h-BN [P63/mmc], Si on B's site next to a vacancy of N, at the measured lattice, charge -1, spin 1/2, about C2 symmetry, nucleus: B with 3 N at 1.43 to 1.47 Å, 3.02 Å from the atom with the most spin, mean of 2 alike / HSE06 (remark: in a test radical the isotropic part was over 25% off the all-electron value) / smallest-magnitude ¹¹B A-tensor principal component: 1.91 MHz / middle ¹¹B hyperfine tensor eigenvalue (ordered by magnitude): 2.33 MHz / principal ¹¹B hyperfine coupling constant with the largest absolute value: 3.88 MHz / core-polarization correction to the ¹¹B Fermi-contact hyperfine coupling: -0.45 MHz